HfMn6Ge6 (hafnium manganese germanide) (P6/mmm, hexagonal) / r²SCAN / phonon cut-off frequency ν_max: 359 cm⁻¹ / phonon band center: 198 cm⁻¹ / Debye temperature from the mean phonon frequency: 379 K / widest phononic band gap: 0 cm⁻¹ / ZPVE: 36.8 meV atom⁻¹ / isochoric specific heat capacity (298 K): 0.316 kJ/(kg K)
LiSr2AlC4N8 (C2/c, monoclinic) / r²SCAN / electron Fröhlich parameter αe: 4.61 / polaron binding energy for electrons: 183 meV / electron polaron effective mass: 3.4 m_e / hole Fröhlich coupling constant: 7.50 / effective longitudinal optical phonon frequency: 36 meV